| formula | system | method | remark | result |
|---|---|---|---|---|
| 2×1-reconstructed Si(100) with each dimer atom terminated by one H | reaction Si-H* + Hf(OMe)4 → Si-Hf(OMe)3* + MeOH (ligand exchange on a hydrogen-ended surface), 1.18 nm² supercell | transition-state theory on ωB97M-V//r2SCAN+rVV10 | not checked against measurements; the products lie above the transition state | log10 of the rate constant of crossing the barrier in s⁻¹ (from the adsorbed state, 100 °C) -5.0; log10 of the rate constant of crossing the barrier in s⁻¹ (from the adsorbed state, 200 °C) -1.2; log10 of the rate constant of crossing the barrier in s⁻¹ (from the adsorbed state, 300 °C) 1.2; log10 of the rate constant of crossing the barrier in s⁻¹ (from the adsorbed state, 400 °C) 3.0 |
| low-cristobalite SiO$_2$(101) with 4.9 single silanol groups per square nanometre | reaction O-H* + WF6 → O-WF5* + HF (first ligand exchange), 1.63 nm² supercell | transition-state theory on rev-vdW-DF2//r2SCAN+rVV10 | r2SCAN+rVV10 missed its lab check on barriers | log10 of the rate constant of crossing the barrier in s⁻¹ (from the adsorbed state, 300 °C) 3.6; log10 of the rate constant of crossing the barrier in s⁻¹ (from the adsorbed state, 400 °C) 4.6 |
| otherwise clean Si(001)-2×1, with its top layer of Ge | reaction SiH2CH3* → SiH2* + CH3* (decomposition of an adsorbed fragment; the group's CH3 moves to a surface Ge atom that is two bonds from its site, and its Si atom bonds to a surface Ge atom that is two bonds from its site) at the two atoms of one dimer (Ge-SiH2CH3 and Ge-H), 2.36 nm² cell | transition-state theory on HSE06-D3(BJ)//r2SCAN+rVV10 | r2SCAN+rVV10 missed its lab check on barriers; a state with two lone dangling bonds may have a lower, spin-polarized form; a structure isn't fully relaxed | log10 of the rate constant of crossing the barrier in s⁻¹ (400 °C) -0.8; log10 of the rate constant of crossing the barrier in s⁻¹ (600 °C) 2.1; log10 of the rate constant of crossing the barrier in s⁻¹ (800 °C) 3.9; log10 of the rate constant of crossing the barrier in s⁻¹ (1000 °C) 5.2 |